Simulation summary

Compound; Space group; Functional; Largest longitudinal e [C/m²]; Largest longitudinal d [pC/N]; Largest shear d [pC/N]; Size of hydrostatic d [pC/N]; Largest longitudinal g [mV m/N]; Largest thickness coupling k2 [%]
MgLa2O2Se2; P-4m2; DFT (r2SCAN); 0.29; 4.1; 9.5; 0.0; 29.2; 0.5